Compound	Space group	System	Method	Substitutional energy [eV]
Al2Pd3Hf	P-3m1	indium dopant on a palladium site (next to 7 Al, 1 Hf and 6 Pd), 1 in 18	SevenNet-0 (machine-learned potential)	1.55
dihafnium silicide	I4/mcm	indium dopant on a silicon site, 1 in 8	PBEsol	2.52